DFT results

4H-SiC (space group P63mc), started as P63mc by r2SCAN (remark: doubtful: it includes the strain energy of another functional's geometry) → energy relative to the P3m1 structure -0.57 meV/atom